Computed values

When tantalum sulfide (TaS2) (space group P-3m1, trigonal) (same cell size and shape as HfS2) is calculated with DFT (LDA), the density of states within about 0.2 eV of the Fermi energy is 0.767 states/eV per atom, the mean Fermi speed is 3.852 10⁵ m/s, the Voigt–Reuss–Hill shear modulus is 30.26 GPa, the Young's modulus (Voigt–Reuss–Hill average) is 66.52 GPa, the elastic constant C11 is 117.4 GPa and the elastic constant C12 is 12.91 GPa. When iron cobalt nickel boride (FeCoNi2B4) (space group Cm, monoclinic) is calculated with MACE-MPA-0 (machine-learned potential), the S-wave velocity of the polycrystalline material is 4.058 km s⁻¹ and the θD from elastic constants is 677.0 K.